Relaxed structures from a DFT study of Be on Ga's site next to Hf on Ga's site in Ga2O3 (C2/m)

They can include metastable forms and reference structures, such as a clean host or a free molecule. Learned potentials proposed many of the starting structures, and made any amorphous part.

A periodic cell (BeGa66HfO102, charge +1, net moment 1 μB), relaxed in HSE06:
170
Lattice="-3.3664 -4.563 -11.2802 -1.3865 -12.168 5.6401 -10.8923 6.084 -5.6401" pbc="T T T"
Ga -13.56 -1.517 -15.256
Ga -13.566 1.518 -15.265
O -13.098 -4.564 -13.463
O -13.099 -1.515 -13.484
O -13.109 1.51 -13.492
Ga -10.192 -3.024 -12.951
Ga -10.195 0.039 -12.937
O -9.219 -1.498 -12.652
O -9.224 -4.558 -12.644
Ga -13.451 -6.079 -12.304
Ga -13.44 -3.03 -12.336
Ga -13.444 -0.004 -12.327
O -11.546 -3.042 -11.653
O -11.537 -6.085 -11.592
O -5.418 -4.562 -11.632
O -11.545 -0.001 -11.638
O -13.581 -7.57 -10.867
O -7.464 -6.087 -10.923
O -13.582 -4.597 -10.878
O -7.473 -3.048 -10.916
O -13.593 -1.53 -10.915
Ga -11.685 -7.658 -10.281
Ga -11.688 -4.52 -10.278
Ga -11.705 -10.665 -10.228
Ga -5.58 -6.083 -10.219
Ga -5.589 -3.037 -10.224
Ga -11.709 -1.54 -10.22
Ga -11.696 1.448 -10.235
O -9.808 -7.593 -9.891
O -3.658 -6.084 -9.931
O -9.807 -4.588 -9.896
O -9.797 -1.538 -9.915
O -9.785 1.516 -9.897
Ga -8.811 -9.126 -9.626
Ga -8.788 -6.09 -9.607
Ga -8.813 -3.058 -9.618
Ga -8.808 -0.022 -9.615
O -12.042 -12.17 -9.072
O -12.033 -9.123 -9.092
O -5.908 -7.604 -9.068
O -5.915 -4.562 -9.073
O -12.033 -3.069 -9.076
O -5.918 -1.516 -9.072
O -12.041 -0.033 -9.061
O -12.025 2.977 -9.034
O -11.947 -6.09 -8.901
O -8.299 -6.091 -7.85
O -8.359 -12.158 -7.848
O -8.395 -9.101 -7.845
O -8.383 -3.076 -7.839
O -8.362 -0.029 -7.837
Ga -5.457 -13.679 -7.298
Ga -5.452 -10.642 -7.297
Ga -11.546 -9.028 -7.331
Ga -5.457 -7.603 -7.291
Ga -5.47 -4.566 -7.295
Ga -11.564 -3.169 -7.3
Ga -5.454 -1.512 -7.295
Ga -11.581 -0.064 -7.283
Ga -11.572 2.994 -7.239
Be -11.499 -6.077 -7.073
O -4.465 -12.162 -6.996
O -10.611 -10.594 -7.013
O -4.457 -9.125 -7.002
O -10.669 -7.455 -6.985
O -4.464 -6.081 -7.01
O -10.65 -4.727 -7.004
O -4.471 -3.044 -7.019
O -10.614 -1.599 -7.005
O -10.596 1.471 -6.991
O -10.603 4.552 -7.048
Ga -8.693 -13.683 -6.693
Ga -8.695 -10.636 -6.696
Ga -8.741 -7.578 -6.697
Ga -8.737 -4.597 -6.696
Ga -2.57 -3.063 -6.724
Ga -8.702 -1.551 -6.682
Ga -8.682 1.49 -6.668
O -12.844 -6.06 -6.069
O -6.806 -13.691 -6.007
O -6.802 -10.643 -6.011
O -12.926 -9.145 -6.048
O -6.801 -7.609 -6.004
O -6.805 -4.562 -6.002
O -6.802 -1.531 -6.002
O -6.796 1.511 -6.001
O -8.858 -12.166 -5.278
O -8.844 -9.125 -5.293
O -8.822 -6.081 -5.281
O -2.692 -4.553 -5.271
O -8.865 -3.053 -5.271
O -2.76 -1.516 -5.286
O -8.853 -0.011 -5.265
O -8.852 3.045 -5.272
Ga -6.977 -12.161 -4.596
Ga -6.954 -9.114 -4.614
Hf -13.042 -7.578 -4.597
Ga -6.938 -6.088 -4.612
Ga -6.975 -3.058 -4.605
Ga -6.969 -0.006 -4.591
Ga -6.951 3.036 -4.592
O -5.053 -15.215 -4.268
O -5.061 -12.166 -4.272
O -5.045 -9.116 -4.278
O -5.031 -6.084 -4.272
O -5.058 -3.059 -4.272
O -11.182 -1.509 -4.25
O -5.056 0.013 -4.275
O -11.182 1.525 -4.256
O -11.055 -7.613 -4.215
O -11.159 -4.563 -4.233
Ga -4.084 -13.691 -3.982
Ga -4.082 -10.64 -3.993
Ga -4.048 -7.604 -3.979
Ga -10.102 -6.047 -3.957
Ga -4.048 -4.564 -3.979
Ga -10.189 -3.023 -3.958
Ga -4.119 -1.523 -3.981
Ga -10.191 0.008 -3.963
Ga -10.106 -9.179 -3.949
O -7.309 -10.634 -3.441
O -7.302 -7.603 -3.438
O -7.309 -4.575 -3.438
O -7.293 -1.53 -3.428
O -7.304 1.522 -3.437
O -3.596 -13.685 -2.21
O -3.584 -10.634 -2.23
O -9.723 -9.152 -2.173
O -3.589 -7.601 -2.207
O -9.72 -6.084 -2.177
O -3.597 -4.558 -2.203
O -9.73 -3.031 -2.177
O -3.595 -1.52 -2.22
O -3.607 1.522 -2.209
Ga -6.842 -10.645 -1.665
Ga -6.833 -7.609 -1.665
Ga -6.826 -4.569 -1.676
Ga -6.842 -1.519 -1.65
O -5.84 -12.161 -1.384
O -5.841 -9.13 -1.376
O -5.844 -6.088 -1.374
O -5.855 -3.041 -1.361
O -11.973 -4.54 -1.338
Ga -3.911 -12.138 -1.093
Ga -3.926 -9.115 -1.056
Ga -3.939 0.003 -1.051
Ga -10.066 -7.619 -1.033
Ga -3.931 -6.082 -1.047
Ga -10.063 -4.565 -1.04
Ga -3.936 -3.04 -1.047
O -2.031 -9.131 -0.369
O -8.176 -7.61 -0.36
O -2.042 -6.088 -0.356
O -8.175 -4.562 -0.374
O -2.046 -3.046 -0.351
O -4.066 -10.67 0.355
O -4.09 -7.611 0.36
O -10.235 -6.081 0.367
O -4.099 -4.559 0.365
Ga -2.166 -10.58 1.007
Ga -2.202 -7.583 1.047
Ga -2.208 -4.559 1.057
O -6.42 -9.132 1.362
O -6.426 -6.085 1.361
Ga -5.427 -10.649 1.647
Ga -5.439 -7.607 1.654
O -2.531 -9.107 2.203
O -2.552 -6.073 2.212
O -2.525 -12.09 2.259
Ga -2.065 -12.144 4.052

A periodic cell (BeGa66HfO102), relaxed in HSE06:
170
Lattice="-3.3664 -4.563 -11.2802 -1.3865 -12.168 5.6401 -10.8923 6.084 -5.6401" pbc="T T T"
Ga -13.56 1.521 -15.26
O -13.113 -4.562 -13.457
O -13.112 -1.51 -13.482
O -13.112 1.521 -13.485
Ga -10.202 -3.021 -12.937
Ga -10.198 0.043 -12.935
O -9.228 -4.554 -12.634
O -9.223 -1.496 -12.643
Ga -13.463 -6.103 -12.333
Ga -13.46 -3.017 -12.336
Ga -13.457 0.014 -12.327
O -5.404 -4.563 -11.664
O -11.547 -6.09 -11.636
O -11.555 -3.021 -11.635
O -11.551 0.012 -11.642
O -13.585 -7.585 -10.891
O -7.444 -6.093 -10.931
O -13.665 -4.571 -10.888
O -7.448 -3.035 -10.933
O -13.6 -1.526 -10.905
Ga -11.707 -10.663 -10.225
Ga -11.711 -7.658 -10.158
Ga -5.557 -6.086 -10.25
Ga -5.561 -3.043 -10.25
Ga -11.701 -1.461 -10.242
Ga -11.713 1.552 -10.233
Hf -11.717 -4.625 -10.055
O -9.783 -7.6 -9.911
O -3.653 -6.084 -9.912
O -9.69 -4.569 -9.892
O -9.787 -1.532 -9.9
O -9.799 1.521 -9.901
Ga -8.806 -9.134 -9.622
Ga -8.729 -6.123 -9.592
Ga -8.733 -3.013 -9.603
Ga -8.814 0.004 -9.612
O -12.041 -12.176 -9.07
O -5.91 -7.605 -9.085
O -5.912 -4.562 -9.09
O -5.924 -1.53 -9.075
O -12.036 0.022 -9.069
O -12.043 3.066 -9.087
O -12.038 -9.159 -9.049
O -12.041 -2.954 -8.989
O -12.005 -6.185 -8.883
O -8.363 -12.157 -7.846
O -8.38 -9.105 -7.841
O -8.284 -6.089 -7.832
O -8.37 -3.056 -7.821
O -8.356 -0.008 -7.837
Ga -5.462 -10.647 -7.297
Ga -11.564 -9.021 -7.275
Ga -5.484 -7.6 -7.299
Ga -5.476 -4.561 -7.304
Ga -5.431 -1.511 -7.301
Ga -11.583 -0.022 -7.29
Ga -11.583 3.037 -7.317
Be -11.534 -6.12 -7.215
Ga -11.543 -3.106 -7.198
O -10.665 -4.704 -7.076
O -4.475 -12.174 -7.01
O -10.612 -10.596 -7.002
O -4.477 -9.119 -7.009
O -10.648 -7.468 -6.992
O -4.481 -6.084 -7.013
O -4.469 -3.049 -7.017
O -10.595 -1.544 -6.977
O -10.602 1.511 -7.005
O -10.598 4.559 -7.005
Ga -8.69 -13.683 -6.701
Ga -8.703 -10.63 -6.689
Ga -8.757 -7.58 -6.684
Ga -8.758 -4.594 -6.686
Ga -2.552 -3.037 -6.69
Ga -8.681 -1.526 -6.669
Ga -8.688 1.515 -6.676
O -12.854 -6.085 -6.067
O -6.803 -13.689 -6.015
O -6.812 -10.642 -6.008
O -12.935 -9.121 -6.007
O -6.82 -7.604 -5.999
O -6.809 -4.556 -5.999
O -6.789 -1.519 -6.005
O -6.791 1.513 -6.001
O -8.861 -12.165 -5.274
O -8.868 -9.119 -5.274
O -8.85 -6.071 -5.269
O -2.713 -4.565 -5.277
O -8.863 -3.048 -5.276
O -2.696 -1.516 -5.296
O -8.845 -0.001 -5.262
O -8.845 3.038 -5.269
Ga -13.066 -7.575 -4.655
Ga -6.989 -12.17 -4.596
Ga -6.99 -9.106 -4.602
Ga -6.966 -6.076 -4.601
Ga -6.955 -3.051 -4.607
Ga -6.948 -0.003 -4.592
Ga -6.952 3.035 -4.591
O -5.043 -15.214 -4.284
O -5.079 -12.185 -4.285
O -5.077 -9.099 -4.28
O -5.049 -6.078 -4.272
O -11.167 -4.55 -4.271
O -5.038 -3.035 -4.272
O -5.035 -0.002 -4.272
O -11.179 1.518 -4.257
O -11.174 -7.61 -4.243
O -11.181 -1.518 -4.243
Ga -4.069 -13.69 -3.988
Ga -4.161 -10.641 -3.979
Ga -10.197 -9.13 -3.965
Ga -4.066 -7.596 -3.976
Ga -10.2 -6.082 -3.987
Ga -4.06 -4.559 -3.982
Ga -10.186 -3.037 -3.964
Ga -4.034 -1.519 -4
Ga -10.189 0.001 -3.966
Ga -10.194 3.043 -3.982
O -7.292 -10.642 -3.436
O -7.313 -7.593 -3.431
O -7.295 -4.556 -3.429
O -7.3 -1.525 -3.436
O -7.295 1.518 -3.43
O -3.614 -13.705 -2.223
O -3.594 -10.627 -2.24
O -9.732 -9.136 -2.193
O -3.608 -7.603 -2.204
O -9.738 -6.085 -2.205
O -3.598 -4.566 -2.207
O -9.729 -3.046 -2.189
O -3.604 -1.52 -2.215
O -3.609 1.524 -2.217
Ga -6.827 -10.656 -1.656
Ga -6.84 -7.605 -1.662
Ga -6.84 -4.562 -1.654
Ga -6.828 -1.524 -1.668
O -5.816 -12.165 -1.386
O -5.85 -9.125 -1.376
O -5.852 -6.083 -1.368
O -11.981 -4.563 -1.367
O -5.847 -3.042 -1.366
Ga -3.841 -12.167 -1.081
Ga -3.926 -3.044 -1.056
Ga -3.93 0 -1.065
Ga -3.936 -9.126 -1.049
Ga -10.071 -7.609 -1.048
Ga -3.935 -6.085 -1.043
Ga -10.066 -4.576 -1.039
O -8.183 -7.61 -0.361
O -2.041 -6.091 -0.359
O -2.034 -3.049 -0.373
O -2.045 -9.122 -0.346
O -8.182 -4.566 -0.348
O -4.081 -10.651 0.337
O -4.096 -7.607 0.364
O -10.232 -6.083 0.37
O -4.094 -4.567 0.363
Ga -2.177 -10.674 0.994
Ga -2.201 -4.567 1.042
Ga -2.209 -7.614 1.059
O -6.423 -9.135 1.366
O -6.426 -6.09 1.367
Ga -5.421 -10.653 1.637
Ga -5.441 -7.611 1.656
O -2.529 -12.165 2.184
O -2.543 -9.144 2.195
O -2.548 -6.084 2.208
Ga -2.073 -12.172 3.958
Ga -2.093 -9.137 3.966

A periodic cell (BeGa66HfO102, charge +1, net moment 1 μB), relaxed in DD-r2SCAN (26.5% exact exchange):
170
Lattice="-3.3153 -4.5262 -11.2031 -1.3831 -12.0698 5.6015 -10.7797 6.0349 -5.6015" pbc="T T T"
Ga -13.406 1.504 -15.161
O -12.942 -4.527 -13.373
O -12.944 -1.503 -13.393
O -12.954 1.497 -13.402
Ga -10.078 -2.999 -12.865
Ga -10.081 0.038 -12.851
O -9.113 -4.521 -12.562
O -9.108 -1.486 -12.57
Ga -13.29 -3.006 -12.252
Ga -13.299 -6.029 -12.222
Ga -13.294 -0.005 -12.243
O -5.345 -4.525 -11.55
O -11.414 -3.017 -11.572
O -11.413 -0.003 -11.557
O -11.406 -6.035 -11.51
O -7.377 -6.037 -10.854
O -13.436 -7.51 -10.798
O -13.437 -4.558 -10.809
O -7.386 -3.023 -10.847
O -13.448 -1.518 -10.846
Ga -11.579 -10.58 -10.16
Ga -11.558 -7.599 -10.212
Ga -5.511 -6.034 -10.152
Ga -11.561 -4.48 -10.211
Ga -5.521 -3.013 -10.156
Ga -11.582 -1.527 -10.153
Ga -11.568 1.436 -10.168
O -3.608 -6.036 -9.862
O -9.701 -7.531 -9.819
O -9.7 -4.55 -9.824
O -9.689 -1.525 -9.846
O -9.676 1.506 -9.827
Ga -8.706 -9.051 -9.561
Ga -8.707 -3.033 -9.552
Ga -8.702 -0.022 -9.55
Ga -8.682 -6.04 -9.541
O -11.922 -12.073 -9.011
O -11.912 -9.05 -9.029
O -5.844 -7.543 -9.008
O -5.853 -4.525 -9.013
O -11.911 -3.042 -9.015
O -5.854 -1.504 -9.011
O -11.919 -0.033 -9.001
O -11.907 2.945 -8.969
O -11.827 -6.04 -8.845
O -8.257 -12.061 -7.796
O -8.291 -9.028 -7.793
O -8.198 -6.042 -7.797
O -8.279 -3.049 -7.787
O -8.26 -0.027 -7.786
Ga -5.398 -13.567 -7.251
Ga -11.428 -8.956 -7.282
Ga -11.446 -3.141 -7.252
Ga -5.393 -10.556 -7.25
Ga -5.397 -7.542 -7.244
Ga -5.41 -4.528 -7.248
Ga -5.393 -1.5 -7.248
Ga -11.463 -0.063 -7.235
Ga -11.453 2.969 -7.188
O -4.407 -12.064 -6.952
O -10.496 -10.51 -6.969
O -4.401 -9.052 -6.958
Be -11.374 -6.026 -7.02
O -4.407 -6.032 -6.966
O -10.53 -4.682 -6.956
O -4.414 -3.019 -6.976
O -10.498 -1.584 -6.962
O -10.489 4.517 -7.006
O -10.551 -7.399 -6.936
O -10.48 1.459 -6.946
Ga -8.598 -10.55 -6.652
Ga -8.641 -7.518 -6.651
Ga -2.532 -3.038 -6.68
Ga -8.598 -13.573 -6.648
Ga -8.637 -4.558 -6.65
Ga -8.605 -1.537 -6.637
Ga -8.586 1.479 -6.623
O -6.728 -13.581 -5.963
O -6.724 -10.558 -5.967
O -12.791 -9.077 -6.003
O -6.722 -7.547 -5.961
O -12.713 -6.005 -6.023
O -6.727 -4.524 -5.958
O -6.724 -1.517 -5.959
O -6.718 1.498 -5.957
O -8.751 -9.052 -5.262
O -2.73 -1.504 -5.258
O -8.767 -12.067 -5.248
O -8.729 -6.031 -5.249
O -2.66 -4.518 -5.24
O -8.773 -3.028 -5.239
O -8.762 -0.012 -5.234
O -8.762 3.02 -5.241
Ga -6.904 -12.063 -4.567
Ga -6.881 -9.04 -4.584
Hf -12.91 -7.518 -4.559
Ga -6.865 -6.039 -4.582
Ga -6.902 -3.033 -4.574
Ga -6.896 -0.005 -4.561
Ga -6.879 3.012 -4.563
O -5.001 -15.094 -4.238
O -5.008 -12.068 -4.242
O -4.992 -9.041 -4.248
O -10.934 -7.551 -4.18
O -4.978 -6.035 -4.242
O -11.047 -4.527 -4.2
O -5.005 -3.035 -4.242
O -11.071 -1.497 -4.22
O -5.003 0.015 -4.245
O -11.071 1.513 -4.226
Ga -4.035 -13.581 -3.957
Ga -4.033 -10.554 -3.968
Ga -3.997 -7.542 -3.953
Ga -3.998 -4.527 -3.954
Ga -4.07 -1.51 -3.956
Ga -9.993 -9.106 -3.921
Ga -9.988 -5.995 -3.928
Ga -10.08 -2.998 -3.932
Ga -10.083 0.008 -3.937
Ga -10.085 3.021 -3.949
O -7.243 -10.548 -3.419
O -7.237 -7.542 -3.415
O -7.243 -4.538 -3.415
O -7.225 -1.517 -3.405
O -7.237 1.51 -3.414
O -3.548 -13.574 -2.198
O -3.538 -10.548 -2.219
O -9.617 -9.078 -2.158
O -3.543 -7.539 -2.194
O -9.614 -6.034 -2.161
O -3.553 -4.521 -2.19
O -9.624 -3.006 -2.164
O -3.549 -1.507 -2.208
O -3.562 1.51 -2.196
Ga -6.778 -10.559 -1.655
Ga -6.771 -7.548 -1.655
Ga -6.763 -4.532 -1.665
Ga -6.78 -1.507 -1.64
O -5.779 -12.062 -1.38
O -5.781 -9.056 -1.371
O -5.784 -6.039 -1.369
O -5.795 -3.016 -1.355
O -11.855 -4.5 -1.331
Ga -3.868 -12.039 -1.088
Ga -3.885 -9.042 -1.051
Ga -9.967 -7.556 -1.026
Ga -3.891 -6.032 -1.041
Ga -9.964 -4.526 -1.031
Ga -3.896 -3.015 -1.041
Ga -3.899 0.003 -1.045
O -2.008 -9.053 -0.364
O -8.095 -7.549 -0.354
O -2.019 -6.036 -0.352
O -8.094 -4.526 -0.368
O -2.025 -3.021 -0.346
O -4.031 -10.581 0.346
O -4.054 -7.548 0.352
O -10.141 -6.032 0.36
O -4.064 -4.521 0.357
Ga -2.148 -10.493 1
Ga -2.184 -7.521 1.036
Ga -2.191 -4.522 1.048
O -6.363 -9.057 1.354
O -6.37 -6.035 1.353
Ga -5.372 -10.561 1.634
Ga -5.384 -7.544 1.641
O -2.516 -11.983 2.246
O -2.519 -9.031 2.187
O -2.539 -6.024 2.195
Ga -2.055 -12.044 4.024

A periodic cell (BeGa66HfO102), relaxed in DD-r2SCAN (26.5% exact exchange):
170
Lattice="-3.3153 -4.5262 -11.2031 -1.3831 -12.0698 5.6015 -10.7797 6.0349 -5.6015" pbc="T T T"
Ga -13.4 1.508 -15.154
O -12.957 -4.525 -13.364
O -12.956 -1.499 -13.389
O -12.958 1.507 -13.392
Ga -10.089 -2.996 -12.847
Ga -10.085 0.043 -12.846
O -9.112 -1.484 -12.557
O -9.118 -4.518 -12.549
Ga -13.312 -6.054 -12.247
Ga -13.31 -2.994 -12.249
Ga -13.308 0.013 -12.241
O -5.33 -4.526 -11.58
O -11.42 0.012 -11.557
O -11.417 -6.046 -11.549
O -11.425 -2.994 -11.549
O -7.356 -6.044 -10.86
O -7.36 -3.009 -10.862
O -13.442 -7.527 -10.821
O -13.523 -4.533 -10.818
O -13.456 -1.511 -10.833
Ga -11.58 -10.579 -10.154
Ga -5.488 -6.036 -10.18
Ga -5.492 -3.018 -10.18
Ga -11.574 -1.446 -10.17
Ga -11.587 1.541 -10.163
Ga -11.583 -7.599 -10.091
Hf -11.59 -4.585 -9.975
O -9.674 -7.539 -9.838
O -3.604 -6.035 -9.84
O -9.574 -4.531 -9.82
O -9.679 -1.519 -9.827
O -9.692 1.51 -9.83
Ga -8.7 -9.061 -9.554
Ga -8.621 -6.075 -9.523
Ga -8.624 -2.986 -9.535
Ga -8.71 0.006 -9.544
O -11.919 -12.079 -9.006
O -11.917 -9.088 -8.986
O -5.847 -7.543 -9.022
O -5.85 -4.525 -9.027
O -5.861 -1.518 -9.011
O -11.914 0.026 -9.005
O -11.923 3.043 -9.024
O -11.924 -2.918 -8.921
O -11.891 -6.147 -8.821
O -8.262 -12.059 -7.791
O -8.276 -9.032 -7.786
O -8.183 -6.039 -7.776
O -8.266 -3.029 -7.765
O -8.254 -0.006 -7.783
Ga -5.418 -4.525 -7.254
Ga -5.371 -1.499 -7.25
Ga -11.466 3.014 -7.266
Ga -5.403 -10.561 -7.246
Ga -11.447 -8.949 -7.226
Ga -5.425 -7.539 -7.249
Be -11.418 -6.073 -7.161
Ga -11.466 -0.019 -7.24
Ga -11.424 -3.075 -7.145
O -4.418 -12.075 -6.964
O -10.498 -10.511 -6.955
O -4.421 -9.045 -6.963
O -4.425 -6.035 -6.967
O -10.548 -4.661 -7.035
O -4.414 -3.025 -6.97
O -10.487 1.501 -6.958
O -10.483 4.523 -6.958
O -10.529 -7.412 -6.943
O -10.478 -1.526 -6.929
Ga -8.595 -13.572 -6.654
Ga -8.608 -10.545 -6.641
Ga -8.657 -7.52 -6.635
Ga -8.658 -4.556 -6.638
Ga -2.515 -3.014 -6.643
Ga -8.584 -1.511 -6.621
Ga -8.592 1.504 -6.629
O -6.726 -13.577 -5.969
O -6.734 -10.557 -5.961
O -12.801 -9.048 -5.961
O -6.743 -7.543 -5.953
O -12.721 -6.035 -6.02
O -6.732 -4.518 -5.953
O -6.711 -1.505 -5.959
O -6.713 1.501 -5.954
O -2.664 -1.503 -5.263
O -8.772 -12.066 -5.241
O -8.777 -9.046 -5.239
O -8.759 -6.02 -5.234
O -2.682 -4.527 -5.243
O -8.772 -3.022 -5.242
O -8.754 0 -5.228
O -8.754 3.014 -5.236
Ga -6.917 -12.072 -4.564
Ga -6.918 -9.033 -4.568
Ga -12.937 -7.514 -4.622
Ga -6.894 -6.026 -4.568
Ga -6.883 -3.025 -4.574
Ga -6.875 -0.003 -4.558
Ga -6.88 3.01 -4.559
O -4.99 -15.092 -4.252
O -5.026 -12.088 -4.252
O -5.025 -9.023 -4.248
O -11.064 -7.548 -4.21
O -4.997 -6.027 -4.239
O -11.057 -4.512 -4.24
O -4.986 -3.009 -4.239
O -11.07 -1.506 -4.21
O -4.982 -0.001 -4.239
O -11.068 1.506 -4.224
Ga -4.018 -13.581 -3.959
Ga -4.114 -10.555 -3.951
Ga -10.093 -6.032 -3.958
Ga -4.01 -4.52 -3.953
Ga -3.983 -1.506 -3.971
Ga -10.086 3.018 -3.953
Ga -10.089 -9.055 -3.936
Ga -4.016 -7.533 -3.948
Ga -10.077 -3.012 -3.934
Ga -10.081 0.001 -3.937
O -7.224 -10.557 -3.41
O -7.246 -7.531 -3.406
O -7.228 -4.518 -3.403
O -7.233 -1.512 -3.41
O -7.228 1.506 -3.403
O -3.57 -13.595 -2.208
O -3.548 -10.54 -2.226
O -9.627 -9.061 -2.178
O -3.564 -7.539 -2.188
O -9.634 -6.035 -2.189
O -3.553 -4.528 -2.191
O -9.625 -3.021 -2.173
O -3.558 -1.507 -2.199
O -3.563 1.511 -2.202
Ga -6.767 -1.512 -1.653
Ga -6.764 -10.57 -1.643
Ga -6.777 -7.543 -1.649
Ga -6.777 -4.525 -1.641
O -5.756 -12.066 -1.378
O -5.79 -9.051 -1.368
O -5.792 -6.034 -1.359
O -11.863 -4.526 -1.36
O -5.787 -3.017 -1.357
Ga -3.803 -12.069 -1.074
Ga -3.89 0 -1.055
Ga -3.894 -9.051 -1.041
Ga -9.972 -7.546 -1.039
Ga -3.895 -6.035 -1.034
Ga -9.968 -4.538 -1.03
Ga -3.885 -3.019 -1.047
O -8.101 -7.548 -0.353
O -2.018 -6.041 -0.352
O -2.011 -3.024 -0.366
O -2.023 -9.046 -0.339
O -8.1 -4.529 -0.34
O -4.045 -10.565 0.331
O -4.06 -7.545 0.359
O -10.138 -6.034 0.364
O -4.058 -4.529 0.358
Ga -2.16 -10.587 0.988
Ga -2.183 -4.53 1.035
Ga -2.192 -7.551 1.053
O -6.366 -9.061 1.36
O -6.369 -6.041 1.362
Ga -5.366 -10.567 1.627
Ga -5.387 -7.55 1.647
O -2.517 -12.065 2.17
O -2.532 -9.07 2.182
O -2.536 -6.035 2.194
Ga -2.065 -12.073 3.932
Ga -2.085 -9.063 3.94

A periodic cell (BeGa66HfO102, charge +1, net moment 1 μB), relaxed in r2SCAN:
170
Lattice="-3.3555 -4.5596 -11.2827 -1.3864 -12.1589 5.6413 -10.8701 6.0794 -5.6413" pbc="T T T"
Ga -13.522 -1.516 -15.255
Ga -13.529 1.516 -15.264
O -13.048 -4.561 -13.466
O -13.05 -1.516 -13.486
O -13.062 1.508 -13.495
Ga -10.177 -3.025 -12.952
Ga -10.175 0.036 -12.946
O -9.198 -4.556 -12.657
O -9.195 -1.5 -12.662
Ga -13.414 -6.074 -12.305
Ga -13.403 -3.031 -12.334
Ga -13.411 -0.006 -12.33
O -11.51 -6.08 -11.586
O -5.399 -4.558 -11.63
O -11.517 -3.043 -11.643
O -11.514 -0.003 -11.638
O -13.555 -7.563 -10.874
O -7.447 -6.082 -10.934
O -13.556 -4.592 -10.884
O -7.455 -3.045 -10.927
O -13.567 -1.528 -10.923
Ga -11.679 -10.651 -10.233
Ga -11.664 -7.631 -10.249
Ga -5.566 -6.079 -10.222
Ga -11.667 -4.536 -10.247
Ga -5.575 -3.035 -10.227
Ga -11.682 -1.542 -10.226
Ga -11.669 1.449 -10.24
O -9.78 -7.59 -9.897
O -3.647 -6.081 -9.93
O -9.779 -4.58 -9.902
O -9.775 -1.534 -9.912
O -9.763 1.518 -9.895
Ga -8.783 -9.121 -9.628
Ga -8.764 -6.084 -9.611
Ga -8.784 -3.052 -9.619
Ga -8.781 -0.02 -9.615
O -12.033 -12.159 -9.077
O -12.027 -9.117 -9.089
O -5.909 -7.599 -9.072
O -5.918 -4.559 -9.077
O -12.025 -3.063 -9.074
O -5.921 -1.516 -9.074
O -12.029 -0.033 -9.066
O -12.012 2.975 -9.037
O -11.934 -6.083 -8.891
O -8.321 -12.152 -7.851
O -8.268 -6.085 -7.855
O -8.356 -9.096 -7.849
O -8.347 -3.072 -7.842
O -8.324 -0.025 -7.84
Ga -5.448 -13.666 -7.304
Ga -5.441 -10.634 -7.302
Ga -11.528 -9.029 -7.332
Ga -5.445 -7.599 -7.297
Ga -5.46 -4.562 -7.301
Ga -11.545 -3.158 -7.304
Ga -5.444 -1.51 -7.3
Ga -11.561 -0.061 -7.29
Ga -11.551 2.993 -7.243
Be -11.503 -6.076 -7.133
O -10.577 4.551 -7.06
O -4.448 -12.153 -7.002
O -10.585 -10.591 -7.019
O -4.44 -9.119 -7.007
O -10.648 -7.45 -7.004
O -4.449 -6.076 -7.018
O -10.632 -4.724 -7.023
O -4.457 -3.041 -7.027
O -10.588 -1.593 -7.01
O -10.57 1.472 -6.999
Ga -8.673 -13.675 -6.697
Ga -8.673 -10.63 -6.701
Ga -8.719 -7.574 -6.704
Ga -8.714 -4.592 -6.7
Ga -2.56 -3.061 -6.723
Ga -8.679 -1.547 -6.685
Ga -8.661 1.492 -6.67
O -12.823 -6.058 -6.074
O -6.786 -13.681 -6.003
O -6.783 -10.635 -6.007
O -12.896 -9.142 -6.041
O -6.783 -7.602 -6.003
O -6.787 -4.559 -5.999
O -6.784 -1.53 -5.997
O -6.777 1.51 -5.997
O -8.842 -12.156 -5.287
O -8.829 -9.116 -5.305
O -8.808 -6.076 -5.294
O -2.687 -4.55 -5.278
O -8.85 -3.054 -5.281
O -2.755 -1.518 -5.296
O -8.837 -0.012 -5.272
O -8.836 3.042 -5.28
Ga -6.965 -12.152 -4.597
Ga -6.941 -9.107 -4.617
Hf -13.015 -7.569 -4.591
Ga -6.924 -6.083 -4.614
Ga -6.962 -3.055 -4.603
Ga -6.955 -0.005 -4.589
Ga -6.938 3.035 -4.592
O -5.044 -15.205 -4.267
O -5.054 -12.157 -4.268
O -5.038 -9.108 -4.275
O -5.023 -6.08 -4.27
O -5.05 -3.058 -4.271
O -5.047 0.013 -4.274
O -11.161 1.523 -4.253
O -11.028 -7.606 -4.223
O -11.136 -4.559 -4.245
O -11.161 -1.508 -4.247
Ga -4.072 -13.68 -3.982
Ga -4.07 -10.633 -3.992
Ga -4.033 -7.598 -3.978
Ga -10.073 -6.04 -3.958
Ga -4.034 -4.561 -3.979
Ga -10.163 -3.019 -3.956
Ga -4.105 -1.523 -3.982
Ga -10.164 0.008 -3.96
Ga -10.077 -9.172 -3.949
O -7.314 -10.624 -3.444
O -7.308 -7.597 -3.442
O -7.314 -4.573 -3.439
O -7.297 -1.53 -3.428
O -7.306 1.521 -3.436
O -3.572 -13.677 -2.213
O -3.562 -10.624 -2.232
O -9.687 -9.142 -2.174
O -3.565 -7.594 -2.208
O -9.686 -6.076 -2.179
O -3.57 -4.555 -2.206
O -9.692 -3.028 -2.178
O -3.567 -1.519 -2.224
O -3.58 1.519 -2.212
Ga -6.833 -10.637 -1.669
Ga -6.826 -7.602 -1.67
Ga -6.822 -4.563 -1.675
Ga -6.837 -1.519 -1.65
O -5.824 -12.151 -1.391
O -5.828 -9.122 -1.384
O -5.832 -6.082 -1.381
O -5.84 -3.038 -1.371
O -11.944 -4.532 -1.346
Ga -3.896 -12.13 -1.095
Ga -3.919 -9.107 -1.057
Ga -3.927 -3.037 -1.051
Ga -3.93 0.001 -1.055
Ga -10.045 -7.61 -1.034
Ga -3.923 -6.076 -1.049
Ga -10.037 -4.557 -1.034
O -2.024 -9.12 -0.365
O -8.158 -7.603 -0.356
O -2.034 -6.082 -0.352
O -8.157 -4.556 -0.36
O -2.039 -3.043 -0.347
O -4.062 -10.659 0.348
O -4.085 -7.604 0.353
O -10.22 -6.076 0.36
O -4.092 -4.556 0.356
Ga -2.165 -10.573 1.004
Ga -2.198 -7.577 1.047
Ga -2.204 -4.556 1.056
O -6.411 -9.125 1.365
O -6.416 -6.081 1.366
Ga -5.413 -10.641 1.649
Ga -5.424 -7.602 1.656
O -2.541 -9.1 2.201
O -2.564 -6.069 2.212
O -2.532 -12.075 2.26
Ga -2.063 -12.131 4.052
